Simulation summary

the gas-phase dissociative ionization e⁻ + Si(GeH3)(OMe)3 → Si(GeH3)(OMe)2 + OCH3⁺ (rearranged) + 2 e⁻ by PBE0-D3(BJ)//ωB97X-D3(BJ) (remark: not checked against measurements) => thermochemical threshold energy at 0 K 12.11 eV
dissociative electron attachment to gas-phase CrOBr3 yielding CrOBr2⁻ + Br by r2SCAN-D4//ωB97X-D3(BJ) (remark: not checked against measurements) => thermochemical threshold energy at 0 K -0.48 eV
the gas-phase dissociative ionization e⁻ + ZnCl(OiPr) → Zn(OiPr) + Cl⁺ + 2 e⁻ by r2SCAN-D4//ωB97X-D3(BJ) (remark: not checked against measurements) => thermochemical threshold energy at 0 K 17.47 eV
the gas-phase dissociative ionization e⁻ + SnEtCl → SnEt⁺ + Cl + 2 e⁻ by B2GP-PLYP-D3(BJ)//ωB97X-D3(BJ) (remark: not checked against measurements) => thermochemical threshold energy at 0 K 10.62 eV
electron-impact ion-pair formation from gas-phase CoCl2(OH2) giving CoCl(OH2)⁺ and Cl⁻ by r2SCAN-D4//ωB97X-D3(BJ) (remark: not checked against measurements) => thermochemical threshold energy at 0 K 7.81 eV
gas-phase dissociative ionization e⁻ + Ru(allyl)2(CO)2 → Ru(allyl)2(CO) + CO⁺ + 2 e⁻ by B2GP-PLYP-D3(BJ)//ωB97X-D3(BJ) (remark: not checked against measurements) => thermochemical threshold energy at 0 K 15.76 eV
gas-phase ion-pair formation e⁻ + Ir(allyl)(CO)2 → Ir(allyl)(CO)⁻ + CO⁺ + e⁻ by ωB97M-V//ωB97X-D3(BJ) (remark: not checked against measurements) => thermochemical threshold energy at 0 K 15.51 eV
gas-phase dissociative ionization e⁻ + SiCpH2 → SiCpH + H⁺ + 2 e⁻ by ωB97M-V//ωB97X-D3(BJ) (remark: not checked against measurements) => thermochemical threshold energy at 0 K 15.49 eV